When a surface S atom (bonded to Ge, and to Hf of the adsorbate; accepting an H bond from S; 0.1 Å below the adsorbate-free surface's top heavy atom) beside the adsorbed product of the step S-H* + Hf(NMe2)4 → S-Hf(NMe2)3* + HNMe2 on Ge(100)-(2×1), with one SH and one H on each dimer, and every SH on the same side of the row (coverage 0.78 per nm²) is calculated with r²SCAN+rVV10 (remark: the product may have lower forms), the r(S-Ge) is 2.22 angstrom, the S(surface)-Hf(adsorbate) bond distance is 2.51 angstrom and the r(H···A) as hydrogen-bond acceptor from S–H is 2.57 angstrom.